Crystal	Symmetry	Functional	Remark	Formation energy [eV/atom]	observed
ReTaS3Te	P3m1	PBE+D3(BJ)	-	-0.52	-
Cu5MgO6	P3m1	MACE-MPA-0 (machine-learned potential)	-	-0.92	-
TaPb2ScO6	Pmm2	r2SCAN	-	-2.58	-
AlInSc2O6	R3	PBEsol	-	-2.98	-
AlIn2P3	P-3m1	PET-OMAD-S (machine-learned potential)	-	-0.12	-
PtPdTe2	P-3m1	SevenNet-0 (machine-learned potential)	-	-0.35	-
BiSn2GaY2	Amm2	PBE	-	-0.50	-
Hf3TiC3N	R3m	SevenNet-0 (machine-learned potential)	-	-1.19	-
TaLi2SbO6	R3	SCAN	doubtful: it includes the strain energy of another functional's geometry	-2.42	-
Ga3Fe2LiO8	Pmna	PBE+U	-	-2.09	-
B-Ta2O5	C2/c	LDA	-	-3.30	Ta2O5 (phase not stated): formation enthalpy = -2040 kJ/mol (298 K)
MoHfN2	P-6m2	PBEsol	-	-1.09	-
MoNbCo6	P4/mmm	PET-OMat-S (machine-learned potential)	-	-0.09	-
Ru2HfSrSi2	P4mm	PBE	-	-0.53	-
ordered Sn0.5Ge0.5S2	P-42_1m	r2SCAN	-	-0.18	-
C3Si5	P3m1	PBEsol	-	0.49	-
In3TiO6	R3	PBEsol	-	-1.92	-
Ge2Sc2Te5	P-3m1	r2SCAN	doubtful: it includes the strain energy of another functional's geometry	-0.75	-
Pb2SnHg2S5	R3m	PET-MAD-S 1.6 (machine-learned potential)	-	-0.40	-
ScV2N2Br	P-6m2	TPSS	doubtful: it includes the strain energy of another functional's geometry	-0.92	-
Cu4SiCS6	C2	PBE	-	-0.14	-
Bi2SeTe2	Cm	PBE+D3(BJ)	-	-0.21	Bi2SeTe2 (R-3m): formation enthalpy = -112 kJ/mol
Ti2ZrBa3O9	Pmm2	r2SCAN	-	-3.51	-
ZrCu	Cmcm	PBE	doubtful: it includes the strain energy of another functional's geometry	-0.13	-